DFT results

We ran GGA-PBEsol on ZrAl3-type Pd3Tl (I4/mmm, tetragonal) (+0.5% (110) biaxial strain) (remark: doubtful) and found that its density of states within about 0.2 eV of the Fermi level is 0.364 states/eV per atom.

We ran rev-vdW-DF2 on WHfS2Te2 (P-6m2) and found that its density of states within about 0.2 eV of the Fermi level is 0.481 states/eV per atom.

When ZrTa4C5 (R-3m, rhombohedral) (-3% (0001) biaxial strain) is calculated with GGA-PBE, the density of states within about 0.2 eV of the Fermi level is 0.276 states/eV per atom, the energy relative to the unstrained cell is 41.00 meV/atom and the mean in-plane stress, positive in tension is -19.66 GPa.

When ordered Sn0.25Ge0.75 (P-4m2, tetragonal) is calculated with LDA, the density of states within about 0.2 eV of the Fermi level is 0.050 states/eV per atom.